Calculations on one H sitting in an O vacancy of amorphous In-Ti oxide having In:Ti = 5:1 with DD-PBE0 (remark: a learned potential made the glass; not checked against measurements; single trapped electrons weren't searched, and may be lower in hybrids; some of its traps are shallow in r2SCAN, and may ionise in a larger cell; leaves out sites that trap nothing; at some sites another trap is over 1 eV lower) yield a standard deviation over sites of the transition level (+1/-1) of 0.26 eV and a standard deviation over sites of the transition level (+1/-1, after any downhill hop at each charge) of 0.27 eV.
With r2SCAN, we obtain for F on O's site in amorphous In-Ga-Zn oxide (In:Ga:Zn = 1:3:6) (remark: a learned potential made the glass; not checked against measurements; some of its traps are shallow in r2SCAN, and may ionise in a larger cell) a standard deviation over sites of the transition level (+1/-1) of 0.21 eV.
With HSE06 (relaxed in HSE06), we obtain for a-In-Zn-O (In:Zn = 1:3) containing an O_i defect (remark: a learned potential made the glass; not checked against measurements, and a related check on crystals missed) a standard deviation over sites of the transition level (0/-2) of 0.12 eV, a standard deviation over sites of the transition level above valence band (0/-2) of 0.14 eV and a standard deviation over sites of the transition level above valence band (-1/-2) of 0.21 eV.
With HSE06, we obtain for chlorine substituting for oxygen in amorphous indium gallium oxide with In:Ga = 1:5 (remark: a learned potential made the glass; not checked against measurements; some of its traps are shallow in r2SCAN, and may ionise in a larger cell) a standard deviation over sites of the transition level (+1/-1) of 0.34 eV.
Calculations on chlorine substituting for oxygen in amorphous indium zinc oxide with In:Zn = 5:1 with r2SCAN (remark: a learned potential made the glass; not checked against measurements; some sites trap no further electrons; some of its traps are shallow in r2SCAN, and may ionise in a larger cell) yield a standard deviation over sites of the transition level (+1/-1) of 0.41 eV.
Calculations on interstitial H in amorphous In-La oxide (In:La = 5:1) with DD-PBE0 (remark: a learned potential made the glass; not checked against measurements) yield a standard deviation over sites of the transition level (+1/-1, counting only the hydride at -1) of 0.29 eV.
Calculations on an O vacancy in amorphous Ga-Zn oxide (Ga:Zn = 1:2) with HISS (remark: a learned potential made the glass; not checked against measurements) yield a standard deviation over sites of the transition level (+2/0) of 0.32 eV.
Calculations on an O vacancy in amorphous In-W-Zn oxide (In:W:Zn = 3:1:2) with HSE06 (relaxed in HSE06) (remark: a learned potential made the glass; not checked against measurements; the RPA puts such levels lower in energy; single trapped electrons weren't searched, and may be lower in hybrids; some of its traps are shallow in r2SCAN, and may ionise in a larger cell; at some sites another trap is over 1 eV lower) yield a standard deviation over sites of the transition level (+2/0) of 0.37 eV and a standard deviation over sites of the transition level (+2/0, after any downhill hop at each charge) of 0.27 eV.